We ran r2SCAN+D3(BJ) on Zn4S3Te (P3m1, #156) and found that its lowest Γ-point phonon frequency excluding acoustic modes (imaginary reported as negative) is 41.01 1/cm.

When Hf3Co3GeSi2 (P-62m, #189) is calculated with SevenNet-0 (machine-learned potential), the lowest Γ-point phonon frequency excluding acoustic modes (imaginary reported as negative) is 89.62 1/cm.

We ran PET-OMat-S (machine-learned potential) on Te3MoO12 (Im-3m) and found that its lowest Γ-point phonon frequency excluding acoustic modes (imaginary reported as negative) is -170.9 1/cm.

When GeSi2 (Imm2, #44) (+0.8% equibiaxial strain in (001)) is calculated with PET-OMAD-S (machine-learned potential), the lowest Γ-point phonon frequency excluding acoustic modes (imaginary reported as negative) is 98.17 1/cm.

When ZrTiCr2N4 (P2/m) is calculated with MACE-MPA-0 (machine-learned potential), the lowest Γ-point phonon frequency excluding acoustic modes (imaginary reported as negative) is 44.24 1/cm.

When Ga5AlSb6 (C222, #21) is calculated with PET-MAD-S 1.6 (machine-learned potential), the lowest Γ-point phonon frequency excluding acoustic modes (imaginary reported as negative) is 55.39 1/cm.

We ran GGA-PBE on Al2MnAg (P4/mmm) and found that its lowest Γ-point phonon frequency excluding acoustic modes (imaginary reported as negative) is 70.44 1/cm.

When defect chalcopyrite ZnGa2S4 is calculated with GGA-PBEsol, the lowest Γ-point phonon frequency excluding acoustic modes (imaginary reported as negative) is 104.3 1/cm, the mean electronic dielectric constant ε∞ is 6.255, the directionally averaged long-wavelength refractive index is 2.501 and the birefringence (ne − no) is 0.024.